DFT results

Calculations on an O atom (bonded to 3 In and 1 Ga; 3.07 Å from the defect) at interstitial H (charge -1; as H on metal; nearest metals In at 1.8 Å, Ga at 1.9 Å, Zn at 3.3 Å, In at 3.4 Å and In at 3.4 Å) in a-InGaZnO (In:Ga:Zn = 2:2:1) with r2SCAN (remark: such values missed their lab check; a learned potential made the glass; usually not the lowest form at this charge; includes a lasting rearrangement of the glass) yield a quadrupole coupling C_Q of ¹⁷O of -2.39 MHz and a field-gradient asymmetry η of 0.66.

With LAK on r²SCAN geometries, we obtain for an O atom (bonded to 3 In; 3.21 Å from the defect) at an O vacancy (charge 0; the missing O was bonded to 2 In and 1 Ga; nearest metals In at 1.4 Å, Ga at 1.7 Å, In at 2.2 Å, Ga at 3.7 Å and Ga at 3.7 Å) in amorphous InGaZnO4 (remark: such values missed their lab check; a learned potential made the glass) a quadrupole coupling C_Q of ¹⁷O of 4.20 MHz.